Calculated properties

polar Pca2_1 Hf$_{0.5}$Zr$_{0.5}$O$_{2}$(001) slab between two RuAl(110) electrodes held at the same potential, 8 cation planes thick, ordered alloy, CsCl-type RuAl strained to fit the film, abrupt single-domain model, polarization counted from cubic fluorite, polarized from bottom to top, with one O moved from the film's outermost layer into the electrode at the top interface, one per 79 Å², neutral cell by r2SCAN+rVV10 (remark: not checked against measurements; an unfinished lab check has two electrodes in the wrong order) → energy to move that O into the electrode 2.33 eV
short-circuited RuO$_{2}$(100)/Pca2_1-Hf$_{0.5}$Zr$_{0.5}$O$_{2}$(001)/RuO$_{2}$(100) heterostructure with each electrode terminated by its O plane, 8 cation planes thick, ordered alloy, rutile RuO2 strained to fit the film, abrupt single-domain model, polarization counted from cubic fluorite, polarized from bottom to top, with one O moved from the film's outermost layer into the electrode at the bottom interface, one per 79 Å², neutral cell by PBEsol with a finer k-mesh on r2SCAN+rVV10 geometries (remark: not checked against measurements; includes a change in the film far from the defect; an unfinished lab check has two electrodes in the wrong order; the film became distorted at an interface) → energy to move that O into the electrode 3.76 eV